{"formula": "interstitial C near the SiO2 interfaces with the +c and −c polar faces of 4H-SiC (interface model 3)", "case": "4.8 Å into the amorphous SiO2 from interface 1, the Si face, (0001), of 4H-SiC against SiO2, bonded to 1 O + 1 Si at charge +2, bonded to 1 O + 2 Si at charge -2", "xc": "hybrid DFT (HSE06)", "remark": "one site in one model; one charge is only metastable; a lower electronic state wasn't relaxed; includes a wider rearrangement of the stack; not converged with the cell's size; its depth differs with its charge; this method missed its lab check", "-1/-2 CTL referenced to the 4H-SiC VBM [eV]": 4.05, "-1/-2 ionization level below the CBM of 4H-SiC [eV]": -0.91, "E_t − E_v (-1/-2), a-SiO2 [eV]": 6.71, "(-1/-2) charge transition level below the CBM of amorphous SiO2 [eV]": 0.77}